{"compound": "cleavage of the Ge–Ge bond in Ge(GeH3)(OH)2-GeH3 (Ge cluster model) by F⁻ in aqueous solution", "system": "2 additional explicit water molecules, 1 M etchant, associative mechanism", "method": "r²SCAN-D4/SMD//B3LYP-D4", "remark": "this method missed its lab check", "Gibbs energy of the reactant complex relative to the separated reactants (25 °C) [kJ/mol]": 5.4, "Gibbs energy of the first transition state relative to the separated reactants (Ge-F forms, 25 °C) [kJ/mol]": 32.4, "Gibbs energy of the first intermediate relative to the separated reactants (adduct, 25 °C) [kJ/mol]": 27.4, "Gibbs energy of the second transition state relative to the separated reactants (Ge-Ge breaks, 25 °C) [kJ/mol]": 84.3, "Gibbs energy of the second intermediate relative to the separated reactants (with the bond broken and a new group on the center, 25 °C) [kJ/mol]": 73.8, "Gibbs energy of the third transition state relative to the separated reactants (H transfer, 25 °C) [kJ/mol]": 86.7}